When a (110)-oriented TiSe surface in Pnma (9.0-Å-thick slab) is calculated with rev-vdW-DF2, the work function is 4.27 eV. We ran r2SCAN on AuSn<sub>2</sub>Sb in R-3m and found that its theoretical band gap is 0.00 eV. We ran WC on NbWNi2Ge2 in Pmn21 (remark: doubtful: it includes the strain energy of another functional's geometry) and found that its energy of mixing from NbNiGe and WNiGe in the Pnma structure is -11.27 meV/atom. When a (101)-oriented CaSc<sub>4</sub>Zn<sub>5</sub> surface in P4/mmm (9.9-Å-thick slab) is calculated with HSE06, the theoretical band gap is 0.00 eV. We ran SevenNet-l3i5 (machine-learned potential) on a (110)-oriented PtCu<sub>4</sub> surface in I4/mmm (3.9-Å-thick slab) and found that its surface energy is 1.61 J/m². We ran OFR2 on a S-on-O substitution (next to 1 Mn and 2 Ti) in TiMnO<sub>4</sub> in P2<sub>1</sub>/c (sublattice concentration 1/24) and found that its net spin moment of the cell is 0.000 μB and its largest spin moment on one atom is 2.626 μB. When Hf substituting for V in A15 V3Au in Pm-3n (1 in 24) is calculated with PBEsol, the density of states within about 0.4 eV of the Fermi level is 1.355 states/eV per atom, the spin polarisation near the Fermi level is 1.90 % and the largest spin moment on one atom is 0.203 μB. When a Sb-on-Nb substitution in Zr<sub>5</sub>NbCN<sub>5</sub> in P4/mmm (sublattice concentration 1/4) is calculated with BEEF-vdW, the substitution energy is 4.94 eV. We ran SCAN+rVV10 on C11b Cr<sub>2</sub>Al in I4/mmm and found that its density of states within about 0.4 eV of the Fermi level is 0.699 states/eV per atom. When a Ni-on-Pd substitution (site 3 of 3) in Pd<sub>5</sub>Au<sub>2</sub>Cu in Pbam (sublattice concentration 1/20) is calculated with PBEsol, the density of states within about 0.4 eV of the Fermi level is 1.121 states/eV per atom, the spin polarisation near the Fermi level is -6.31 % and the largest spin moment on one atom is 0.591 μB. We ran HSE06 on TaNbC<sub>2</sub> in I4<sub>1</sub>/amd (remark: doubtful: it includes the strain energy of another functional's geometry) and found that its formation energy is -0.72 eV per atom. When a (110)-oriented SnSiGe<sub>2</sub> surface in Imm2 (11.8 Å thick hydrogen-passivated film) is calculated with HSE06, the theoretical band gap is 1.54 eV. When Sb substituting for S (site 2 of 3) in Mg2Pb4S3Se3 in P1 (1 in 6) is calculated with LDA (remark: doubtful: it includes the strain energy of another functional's geometry), the substitution energy is 2.34 eV. When the neutral Te self-interstitial in Y<sub>6</sub>Sb<sub>2</sub>As<sub>3</sub>Te in P-1 (36-atom supercell, referenced to the pure elements) is calculated with MACE-MPA-0 (machine-learned potential), the formation energy is 2.77 eV. We ran r2SCAN on a (110)-oriented ZrIrPdAl surface in F-43m (6.7-Å-thick slab) and found that its surface energy is 1.59 J/m². When a (100)-oriented Sr<sub>2</sub>MgZnBi<sub>4</sub> surface in I-4m2 (11.4-Å-thick slab) is calculated with r2SCAN, the surface energy is 0.61 J/m². We ran HSE06 on a Si-on-C substitution in Zr<sub>3</sub>C<sub>2</sub>S in P6<sub>3</sub>/mmc (sublattice concentration 1/16) and found that its density of states within about 0.4 eV of the Fermi level is 0.179 states/eV per atom. When SrLaTi<sub>2</sub>O<sub>6</sub> in Pmn2<sub>1</sub> is calculated with PBEsol, the density of states within about 0.4 eV of the Fermi level is 0.286 states/eV per atom. When a neutral Pb vacancy (site 2 of 2) in Pb<sub>3</sub>SnTe<sub>4</sub> in Cmmm (32 atoms/cell) is calculated with SCAN+rVV10, the theoretical widest gap near the Fermi level is 0.678 eV and the theoretical gap between filled and empty levels is 0.000 eV. When a Ga-on-Si substitution (site 3 of 5) in Ge<sub>2</sub>Si<sub>5</sub>C<sub>5</sub> in P3m1 (sublattice concentration 1/20) is calculated with HSE06, the density of states within about 0.4 eV of the Fermi level is 0.086 states/eV per atom. When a (100)-oriented Nb<sub>2</sub>WSi<sub>2</sub> surface in P4/mbm (13.1-Å-thick slab) is calculated with LDA, the theoretical band gap is 0.00 eV. We ran r²SCAN+SOC on a (110)-oriented Ta<sub>4</sub>Nb<sub>2</sub>C<sub>5</sub> surface in C2/m (9.0-Å-thick slab) and found that its work function is 3.59 eV. We ran PET-OMat-S (machine-learned potential) on PdNi<sub>7</sub> in P4/mmm and found that its elastic constant C44 is 120.2 GPa and its Poisson's ratio (Hill average) is 0.311. We ran r2SCAN on Si substituting for Ga in Ru2GaB in P21/m (1 in 8) and found that its lattice constant a is 2.955 Å, its lattice constant b is 5.928 Å, its lattice constant c is 5.562 Å, its mean distance from the doped site to its 9 nearest neighbours is 2.523 Å and its change in volume per atom is -0.604 %. We ran HSE06 on neutral As on the Tl site (next to 1 Ag, 1 As, 6 Se and 2 Tl) in AgTl<sub>2</sub>AsSe<sub>4</sub> in P1 (32-atom supercell, referenced to the pure elements) (remark: doubtful: it includes the strain energy of another functional's geometry) and found that its formation energy is 1.39 eV. When a Co-on-Rh substitution in TiRhAl<sub>5</sub> in P4/mmm (sublattice concentration 1/4) is calculated with r²SCAN+SOC, the density of states within about 0.4 eV of the Fermi level is 0.368 states/eV per atom. When neutral Hf on the Bi site in Hf<sub>3</sub>Zr<sub>3</sub>ZnBi<sub>2</sub> in P31m (27-atom supercell, referenced to the pure elements) is calculated with OFR2 (remark: doubtful: it includes the strain energy of another functional's geometry), the formation energy is 2.57 eV. We ran HSEsol on Ti4Mo3 in C2/m and found that its density of states within about 0.2 eV of the Fermi level is 0.884 states/eV per atom. We ran r2SCAN on CaMoSiO5 in C2/c and found that its theoretical widest gap near the Fermi level is 2.000 eV and its theoretical gap between filled and empty levels is 0.138 eV. We ran BEEF-vdW on In substituting for Zn (site 3 of 3) in MgCu4Zn3 in P4/mmm (1 in 12) (remark: doubtful: it includes the strain energy of another functional's geometry) and found that its substitution energy is 0.47 eV. When a (110)-oriented CoPtZn<sub>2</sub> surface in Fm-3m (8.3-Å-thick slab) is calculated with HSE03, the work function is 4.58 eV. We ran HSE06 on In<sub>4</sub>Sn<sub>5</sub> in I4/mmm (remark: doubtful) and found that its density of states within about 0.4 eV of the Fermi level is 0.410 states/eV per atom.